Within HSE, neutral V_Cd (next to 4 Te) in ordered Mg0.2Cd0.8Se0.4Te0.6 (Cm) (30-atom host supercell, chemical potentials taken from the elemental phases) (remark: doubtful: it includes the strain energy of another functional's geometry) is found to have a formation energy of 3.4 eV.
Neutral V_La in LaPdGeP (P4/nmm) (32-atom host supercell, chemical potentials taken from the elemental phases) was studied in r²SCAN, where its formation energy equals 5.4 eV.
A neutral Hg vacancy in Hg2Sb2O7 (Fd-3m) (44-atom cell, from the pure elements) was studied in SCAN+rVV10 (remark: doubtful: it includes the strain energy of another functional's geometry), where its formation energy equals 4.1 eV.
Within GGA-PBEsol, a neutral Se vacancy (site 1 of 7) in Cd6HgSe7 (R3m) (42-atom cell, from the pure elements) is found to have a formation energy of 2.6 eV.